α-quartz SiO2(0001) with 9.7 F per nm², etch step (*O)2SiF2 + Cl(g) → (*O)SiClF2 + *O• (Cl• breaking the Si-O back bond, from the Si side), 1.44 nm² cell by transition-state theory on HSE06-D3(BJ)//r2SCAN+rVV10 with a CCSD(T) cluster correction (remark: this method missed its lab check on barriers; semilocal DFT tends to lower or remove radicals' barriers) -> log10 of the first-order rate constant in s⁻¹ for reaction of the adsorbed reactant at 25 °C -21.5